Computed values

When Hf2CGe (Imm2) (constrained to the Hf2CSi lattice) is calculated with DFT (r2SCAN), the mean nearest-neighbor separation is 2.282 angstrom and the mean bond length between the Ge site and its 2 nearest neighbours is 2.207 angstrom.

We ran DFT-PBE on ordered Ge0.875Sn0.125 (P3m1) (biaxially strained by +3% in the (0001) plane, cell otherwise fixed) and found that its mean nearest-neighbor separation is 2.549 angstrom, its min. Sn–1NN distance is 2.658 angstrom and its first-shell Sn bond distance (max.) is 2.724 angstrom.

When cubic cesium lead bromide (strained +1.8% in shear between [001] and [110]) is calculated with DFT-PBEsol, the mean nearest-neighbor separation is 3.177 angstrom, the min. Cs–1NN distance is 4.130 angstrom and the first-shell Cs bond distance (max.) is 4.183 angstrom.

We ran DFT-PBEsol on V2CSi (R-3m) (biaxially strained by +2.25% in the (0001) plane, cell otherwise fixed) and found that its mean nearest-neighbor separation is 2.183 angstrom, its min. Si–1NN distance is 2.681 angstrom and its first-shell Si bond distance (max.) is 2.936 angstrom.

We ran DFT-PBEsol on ordered Sn0.5Ge2.5N4 (Pm) (strained +5.4% in shear between [001] and [010]) and found that its mean nearest-neighbor separation is 1.849 angstrom, its min. Ge–1NN distance is 1.804 angstrom and its first-shell Ge bond distance (max.) is 1.893 angstrom.

When NaLi3H4 (Pmmm) (+1.5% biaxial strain in the (100) plane, other dimensions held) is calculated with DFT-PBE, the mean nearest-neighbor separation is 2.071 angstrom, the min. Li–1NN distance is 2.011 angstrom and the first-shell Li bond distance (max.) is 2.216 angstrom.

When In5Sb4Bi (R3m) (+2.25% uniaxial deformation along [0001], cell otherwise fixed) is calculated with DFT-PBEsol, the mean nearest-neighbor separation is 2.855 angstrom, the min. Sb–1NN distance is 2.849 angstrom and the first-shell Sb bond distance (max.) is 2.865 angstrom.

We ran DFT-PBEsol on EuH2 (europium(II) hydride) (Pnma) (biaxially strained by +1.5% in the (001) plane, cell otherwise fixed) and found that its mean nearest-neighbor separation is 2.359 angstrom, its min. H–1NN distance is 2.301 angstrom and its first-shell H bond distance (max.) is 2.927 angstrom.

We ran DFT (r2SCAN) on rutile SnO2 (P42/mnm) (+1.5% biaxial strain in the (110) plane, other dimensions held) and found that its mean nearest-neighbor separation is 2.081 angstrom, its min. Sn–1NN distance is 2.068 angstrom and its first-shell Sn bond distance (max.) is 2.098 angstrom.

When HgS (mercury sulfide) (P63mc) (biaxially strained by +2.25% in the (0001) plane, cell otherwise fixed) is calculated with DFT-PBEsol, the mean nearest-neighbor separation is 2.588 angstrom, the min. Hg–1NN distance is 2.588 angstrom and the first-shell Hg bond distance (max.) is 2.592 angstrom.

We ran DFT-PBEsol on Pt2AuAg (P2/m) (biaxially strained by +1.5% in the (001) plane, cell otherwise fixed) and found that its mean nearest-neighbor separation is 2.827 angstrom, its min. Au–1NN distance is 2.827 angstrom and its first-shell Au bond distance (max.) is 2.855 angstrom.

When ordered TiGe0.5Si1.5 (P2/c) (biaxially strained by +3% in the (001) plane, cell otherwise fixed) is calculated with DFT (r2SCAN), the mean nearest-neighbor separation is 2.579 angstrom, the min. Ti–1NN distance is 2.583 angstrom and the first-shell Ti bond distance (max.) is 3.300 angstrom.

We ran DFT-PBEsol on TiNbO4 (Cmmm) (constrained to the TiVO4 lattice) and found that its mean nearest-neighbor separation is 1.909 angstrom and its mean bond length between the Nb site and its 6 nearest neighbours is 1.970 angstrom.

We ran DFT-PBE on Sn4Se3S (Pm-3m) (on the lattice of Pb4Se3S) and found that its mean nearest-neighbor separation is 3.086 angstrom and its mean bond length between the Sn site and its 6 nearest neighbours is 3.086 angstrom.

We ran DFT-PBEsol on ordered MnTe0.75Se0.25 (R-3m) (+1.5% uniaxial deformation along [0001], cell otherwise fixed) and found that its mean nearest-neighbor separation is 2.802 angstrom, its min. Te–1NN distance is 2.802 angstrom and its first-shell Te bond distance (max.) is 2.802 angstrom.

When NbMo3S3Se2Te3 (Pm) (+2.25% uniaxial deformation along [100], cell otherwise fixed) is calculated with PBE+D3(BJ), the mean nearest-neighbor separation is 2.519 angstrom, the min. Se–1NN distance is 2.525 angstrom and the first-shell Se bond distance (max.) is 2.564 angstrom.

We ran DFT-PBEsol on Sc3Ga2N5 (I4/mmm) (+3% biaxial strain in the (100) plane, other dimensions held) and found that its mean nearest-neighbor separation is 2.139 angstrom, its min. Ga–1NN distance is 2.030 angstrom and its first-shell Ga bond distance (max.) is 2.252 angstrom.

We ran DFT-PBE on ordered RuGe0.25Si0.75 (R3) (+1.5% uniaxial deformation along [0001], cell otherwise fixed) and found that its mean nearest-neighbor separation is 2.415 angstrom, its min. Si–1NN distance is 2.402 angstrom and its first-shell Si bond distance (max.) is 3.045 angstrom.

We ran DFT-PBEsol on GeSb2Se4 (R-3m) (biaxially strained by +1.5% in the (0001) plane, cell otherwise fixed) and found that its mean nearest-neighbor separation is 2.770 angstrom, its min. Sb–1NN distance is 2.815 angstrom and its first-shell Sb bond distance (max.) is 2.815 angstrom.

We ran DFT-PBEsol on C14 HfAl2 (P63/mmc) (+1.6% biaxial strain in the (0001) plane, other dimensions held) and found that its mean nearest-neighbor separation is 2.763 angstrom, its min. Al–1NN distance is 2.575 angstrom and its first-shell Al bond distance (max.) is 2.718 angstrom.

When Ga2TeSe (Cm) (+1.5% shear strain between [100] and [010]) is calculated with PBE+D3(BJ), the mean nearest-neighbor separation is 2.532 angstrom, the min. Te–1NN distance is 2.673 angstrom and the first-shell Te bond distance (max.) is 2.714 angstrom.

When Pd5PtGe3 (Amm2) (biaxially strained by +3% in the (001) plane, cell otherwise fixed) is calculated with DFT-PBEsol, the mean nearest-neighbor separation is 2.544 angstrom, the min. Ge–1NN distance is 2.484 angstrom and the first-shell Ge bond distance (max.) is 2.785 angstrom.

When PdNi2Si3 (P4mm) (+2% uniaxial deformation along [100], cell otherwise fixed) is calculated with DFT (LDA), the mean nearest-neighbor separation is 2.320 angstrom, the min. Pd–1NN distance is 2.401 angstrom and the first-shell Pd bond distance (max.) is 2.780 angstrom.

We ran DFT-PBEsol on ordered AlP0.75As0.25 (Amm2) (constrained to the Ga4P3As lattice) and found that its mean nearest-neighbor separation is 2.367 angstrom and its mean bond length between the Al site and its 4 nearest neighbours is 2.379 angstrom.